DFT results

| crystal | space group | theory | result |
|---|---|---|---|
| Sr₃Ag₂Fe₂O₅S₂ | I4/mmm, no. 139 | DFT (r2SCAN) | nearest neighbours (Fe–O) 1.87 Å; nearest neighbours (Sr–O) 2.53 Å; nearest neighbours (Ag–S) 2.69 Å |
| Fr4TeSe | P4/mmm | r2SCAN+rVV10 | nearest neighbours (Fr–Se) 3.72 Å; nearest neighbours (Fr–Te) 3.86 Å |
| La2Au12Al7 | P-6 | DFT (r2SCAN) | nearest neighbours (Au–Al) 2.55 Å; nearest neighbours (La–Au) 3.25 Å |
| Ti₄IrS₈ | C2/m, no. 12 | DFT (r2SCAN) | nearest neighbours (Ti–S) 2.37 Å; nearest neighbours (Ir–S) 2.39 Å |